The (210) facet of LaZn11 intermetallic [I4_1/amd, No. 141] was studied in the study of adsorption in HSE06 (starting from r2SCAN's structures), where its energy of adsorption of COOH from the Heyd–Scuseria–Ernzerhof (HSE06) functional equals -1.36 eV, its adsorption energy of COOH relative to that of HCOO at the HSE06 level equals 1.070 eV and its energy of adsorption of HCOO from the Heyd–Scuseria–Ernzerhof (HSE06) functional equals -2.43 eV. Within the study of adsorption in HSE06 (starting from r2SCAN+rVV10's structures), the (101) facet of Na2AgSn2 intermetallic [I4_1/amd, No. 141] is found to have an energy of adsorption of COOH from the Heyd–Scuseria–Ernzerhof (HSE06) functional of -0.96 eV, an energy of adsorption of HCOO from the Heyd–Scuseria–Ernzerhof (HSE06) functional of -1.96 eV and an adsorption energy of COOH relative to that of HCOO at the HSE06 level of 1.003 eV. The (101) surface of CaAg5Al7 [Imm2] was studied in the study of adsorption in HSE06 (starting from r2SCAN's structures), where its energy of adsorption of COOH from the Heyd–Scuseria–Ernzerhof (HSE06) functional equals -1.30 eV. The (100) facet of calcium copper germanide (CaCu6Ge2) [P4/mmm, No. 123] was studied in the study of adsorption in HSE06 (starting from r2SCAN's structures), where its energy of adsorption of COOH from the Heyd–Scuseria–Ernzerhof (HSE06) functional equals -1.89 eV, its energy of adsorption of HCOO from the Heyd–Scuseria–Ernzerhof (HSE06) functional equals -3.07 eV and its adsorption energy of COOH relative to that of HCOO at the HSE06 level equals 1.179 eV. Within the study of adsorption in HSE06 (starting from r2SCAN's structures), the (111) facet of ZrAuAl2 intermetallic [P4/mmm, No. 123] is found to have an energy of adsorption of COOH from the Heyd–Scuseria–Ernzerhof (HSE06) functional of -1.27 eV, an adsorption energy of COOH relative to that of HCOO at the HSE06 level of 1.467 eV and an energy of adsorption of HCOO from the Heyd–Scuseria–Ernzerhof (HSE06) functional of -2.73 eV. The (131) facet of ThAuAl2 intermetallic [Cmcm, No. 63] was studied in the study of adsorption in HSE06 (starting from r2SCAN's structures), where its energy of adsorption of COOH from the Heyd–Scuseria–Ernzerhof (HSE06) functional equals -1.96 eV, its adsorption energy of COOH relative to that of HCOO at the HSE06 level equals 1.108 eV and its energy of adsorption of HCOO from the Heyd–Scuseria–Ernzerhof (HSE06) functional equals -3.07 eV. The (010) facet of silver tin arsenide (AgSn2As3) [Cc, No. 9] was studied in the study of adsorption in HSE06 (starting from r2SCAN+rVV10's structures), where its energy of adsorption of COOH from the Heyd–Scuseria–Ernzerhof (HSE06) functional equals -0.39 eV, its adsorption energy of COOH relative to that of HCOO at the HSE06 level equals 0.342 eV and its energy of adsorption of HCOO from the Heyd–Scuseria–Ernzerhof (HSE06) functional equals -0.73 eV. Within the study of adsorption in HSE06 (starting from r2SCAN's structures), the (112) facet of praseodymium copper germanide (PrCu2Ge2) [I4/mmm, No. 139] is found to have an energy of adsorption of COOH from the Heyd–Scuseria–Ernzerhof (HSE06) functional of -1.24 eV, an energy of adsorption of HCOO from the Heyd–Scuseria–Ernzerhof (HSE06) functional of -2.20 eV and an adsorption energy of COOH relative to that of HCOO at the HSE06 level of 0.957 eV. The (112) facet of SrAgSn3 intermetallic [I4mm, No. 107] was studied in the study of adsorption in HSE06 (starting from r2SCAN+rVV10's structures) (remark: on one of two sides that nearly tie), where its energy of adsorption of COOH from the Heyd–Scuseria–Ernzerhof (HSE06) functional equals -0.74 eV and its adsorption energy of COOH relative to that of HCOO at the HSE06 level equals 0.965 eV. The (210) facet of lanthanum nickel silicide (LaNi9Si2) [I4_1/amd, No. 141] was studied in the study of adsorption in HSE06 (starting from r2SCAN's structures), where its energy of adsorption of COOH from the Heyd–Scuseria–Ernzerhof (HSE06) functional equals -2.15 eV, its adsorption energy of COOH relative to that of HCOO at the HSE06 level equals 0.262 eV and its energy of adsorption of HCOO from the Heyd–Scuseria–Ernzerhof (HSE06) functional equals -2.41 eV.